First-principles data

tetragonal La2Ni4CuSi3 [P-4m2] was studied in SevenNet-0 (machine-learned potential), where its shear modulus (Hill average) equals 27.35 GPa, its Young's modulus (Hill average) equals 76.03 GPa, its elastic constant C11 equals 155.8 GPa, its elastic constant C12 equals 78.22 GPa, its elastic constant C13 equals 106.2 GPa and its elastic constant C33 equals 144.2 GPa.

rhombohedral In4Ga3P6Sb [R3m] was studied in PET-OMat-S (machine-learned potential), where its shear modulus (Hill average) equals 32.64 GPa, its Young's modulus (Hill average) equals 82.57 GPa, its elastic constant C11 equals 105.9 GPa, its elastic constant C12 equals 36.58 GPa, its elastic constant C13 equals 30.26 GPa and its elastic constant C33 equals 120.9 GPa.

Within MACE-MPA-0 (machine-learned potential), trigonal BaRhSbO6 [P-31c] is found to have a shear modulus (Hill average) of 28.89 GPa, a Young's modulus (Hill average) of 77.24 GPa, an elastic constant C11 of 164.3 GPa, an elastic constant C12 of 89.94 GPa, an elastic constant C13 of 40.37 GPa and an elastic constant C33 of 92.98 GPa.

Within MACE-MPA-0 (machine-learned potential), orthorhombic LiCu2TaSeS3 [Imm2] is found to have a shear modulus (Hill average) of 13.39 GPa, a Young's modulus (Hill average) of 33.69 GPa, a highest zone-centre vibration of the computed cell of 413.8 cm⁻¹, an energy relative to the Cm order of 1.713 meV/atom, a Poisson's ratio (Hill average) of 0.258 and a longitudinal speed of sound in a polycrystal of 3.133 km/s.

tetragonal Pt4Co4Ge [I4/mmm] was studied in SevenNet-0 (machine-learned potential), where its shear modulus (Hill average) equals 47.59 GPa, its Young's modulus (Hill average) equals 132.4 GPa, its elastic constant C11 equals 293.3 GPa, its elastic constant C12 equals 139.8 GPa, its elastic constant C13 equals 175.3 GPa and its elastic constant C33 equals 261.0 GPa.

Within MACE-MPA-0 (machine-learned potential), hexagonal Hf6CrSn2 [P-62m] is found to have a shear modulus (Hill average) of 49.73 GPa, a Young's modulus (Hill average) of 128.5 GPa, an elastic constant C11 of 163.8 GPa, an elastic constant C12 of 68.36 GPa, an elastic constant C13 of 83.75 GPa and an elastic constant C33 of 128.8 GPa.

Within MACE-MPA-0 (machine-learned potential), rhombohedral FePd [R-3m] is found to have a shear modulus (Hill average) of 64.11 GPa, a Young's modulus (Hill average) of 170.1 GPa, an energy relative to the CsCl type structure of -48.37 meV/atom, a Poisson's ratio (Hill average) of 0.327, a longitudinal speed of sound in a polycrystal of 5.103 km/s and a transverse speed of sound in a polycrystal of 2.589 km/s.

Within EAM (force field), CoPtNi4 [C2/m] is found to have a shear modulus (Hill average) of 71.69 GPa, a Young's modulus (Hill average) of 191.7 GPa, a Poisson's ratio (Hill average) of 0.337, a longitudinal speed of sound in a polycrystal of 4.932 km/s, a transverse speed of sound in a polycrystal of 2.445 km/s and an elastic Debye temperature of 364.3 K.